Compound & Space group & Case & Method & Remark & Electron affinity χ [eV] \\
\hline
(110)-oriented orthorhombic Cs₂Rh₂NiS₄ surface & Fmmm, no. 69 & d_slab = 5.1 Å & DFT (r2SCAN) & doubtful & 2.95 \\
(112̄0)-oriented trigonal LiLuTe₂ surface & P3̄m1, no. 164 & d_slab = 6.3 Å & DFT (PBEsol) & - & 3.82 \\